When a neutral Cl-on-Li antisite in Na2Li4CdCl8 in I4/mmm (30-atom cell, from the pure elements) is calculated with SevenNet-0 (machine-learned potential) (remark: doubtful: the cell, or its vacuum, may be too small for this result), the formation energy is 4.03 eV. When a neutral Sb-on-As antisite in In4PAsSb2 in P3m1 (under -0.75% of biaxial strain in the (0001) plane (on the ordered crystal's own axes), 32-atom cell, from the pure elements) is calculated with MACE-MPA-0 (machine-learned potential), the formation energy is 0.42 eV.